{"formula": "orthorhombic K2TaVO6", "sg": "Amm2, No. 38", "case": "-1.5% biaxial strain in the (001) plane", "xc": "GGA-PBEsol", "calculated band gap [eV]": 2.02}
{"formula": "hexagonal Pd6GeSi2", "sg": "P-6, No. 174", "case": "+3% biaxial strain in the (0001) plane, other dimensions held", "xc": "GGA-PBE", "calculated band gap [eV]": 0.00}